Compound; Symmetry; Method; Remark; NbSnS3Se–NbSnTe3Se mixing energy (Pm endmembers as reference) [meV atom⁻¹]
NbSnTeS2Se; Cm; PET-OMat-S (machine-learned potential); doubtful: it includes the strain energy of another functional's geometry; 15.70